| Crystal | Symmetry | System | experiment | Functional | Result |
|---|---|---|---|---|---|
| YGa2S4 | R-3m, no. 166 | - | - | r2SCAN+rVV10 | crystallographic density Dx 3.74 g cm⁻³; signed distance to the hull of all other phases (positive above) 165 meV/atom; cohesive energy (E_coh) 4.46 eV per atom; N(EF) 0.40 per eV per atom |
| In3Te2 | R-3m | - | - | r2SCAN | crystallographic density Dx 5.33 g cm⁻³; signed distance to the hull of all other phases (positive above) 178 meV/atom; cohesive energy (E_coh) 2.55 eV per atom; N(EF) 0.28 per eV per atom |
| Zn2Sn2SbAs3 | C2, no. 5 | - | - | r2SCAN+rVV10 | crystallographic density Dx 5.62 g cm⁻³; signed distance to the hull of all other phases (positive above) 14 meV/atom; cohesive energy (E_coh) 2.98 eV per atom |
| Sc4TiN5 | I4/m, no. 87 | - | - | r2SCAN | crystallographic density Dx 4.54 g cm⁻³; signed distance to the hull of all other phases (positive above) 7 meV/atom; cohesive energy (E_coh) 6.60 eV per atom; N(EF) 0.17 per eV per atom |
| Ti3Pd2 | I4/mmm, no. 139 | spin polarization neglected | - | r2SCAN | crystallographic density Dx 7.53 g cm⁻³; cohesive energy (E_coh) 4.92 eV per atom; N(EF) 0.78 per eV per atom |
| rock-salt BaO | Fm-3m | - | density 5.992 g/cm³ (cubic, single crystal, 298 K), cohesive energy 5.0837 eV per atom (0 K) | r2SCAN+rVV10 | crystallographic density Dx 6.06 g cm⁻³; signed distance to the hull of all other phases (positive above) -513 meV/atom; cohesive energy (E_coh) 5.37 eV per atom |
| Ca2ZrN2 | P-3m1, no. 164 | - | - | r2SCAN+rVV10 | crystallographic density Dx 3.85 g cm⁻³; signed distance to the hull of all other phases (positive above) 59 meV/atom; cohesive energy (E_coh) 5.41 eV per atom; N(EF) 0.34 per eV per atom |
| NbFeGe | Ima2, no. 46 | spin polarization neglected | - | r2SCAN | crystallographic density Dx 8.75 g cm⁻³; cohesive energy (E_coh) 5.16 eV per atom; N(EF) 0.694 per eV per atom |
| Ba2ErNbO6 | Fm-3m | - | - | r2SCAN0 | crystallographic density Dx 7.13 g cm⁻³; signed distance to the hull of all other phases (positive above) -81 meV/atom |
| RbAu4In6 | P-6m2, no. 187 | - | - | r2SCAN | crystallographic density Dx 9.99 g cm⁻³; signed distance to the hull of all other phases (positive above) 4 meV/atom; cohesive energy (E_coh) 2.95 eV per atom; N(EF) 0.32 per eV per atom |
| InSb2Te | P-3m1, no. 164 | - | - | r2SCAN+rVV10 | crystallographic density Dx 5.93 g cm⁻³; signed distance to the hull of all other phases (positive above) 27 meV/atom; cohesive energy (E_coh) 2.88 eV per atom; N(EF) 0.09 per eV per atom |
| Ni4InSb | Cmcm, no. 63 | - | - | r2SCAN+rVV10 | crystallographic density Dx 9.41 g cm⁻³; signed distance to the hull of all other phases (positive above) 21 meV/atom; cohesive energy (E_coh) 4.33 eV per atom; N(EF) 0.54 per eV per atom |